When the [Sn(C₃H₂O₄)₂(H₂O)₂] species in an aqueous medium (octahedral, singlet, ligand bound by 4 carboxyl O; ligand, in any protonation state: malonate) is calculated with B3LYP-D4/C-PCM with no outer waters, the highest harmonic frequency is 3762 cm^-1.

When aqueous [Co(C2H4NO2)2(H2O)2]⁺ (octahedral, singlet, ligand bound by 2 amine N and 2 carboxyl O; ligand, in any protonation state: glycinate) is calculated with B3LYP-D4/C-PCM with no outer waters, the highest harmonic frequency is 3789 cm^-1.